formula; space group; method; result
C₁₂H₁₀Cl₂HgN₂O₄; No. 2; rVV10; formation energy -0.42 eV per atom
ScPd₂; No. 227; PET-OMat-S (machine-learned potential); "Voigt–Reuss–Hill shear modulus 49.73 GPa; aggregate Young's modulus Y (VRH) 132.8 GPa; elastic modulus C11 178.7 GPa; elastic modulus C12 111.7 GPa; elastic modulus C44 64.78 GPa; Poisson's ratio (Voigt–Reuss–Hill average) 0.335"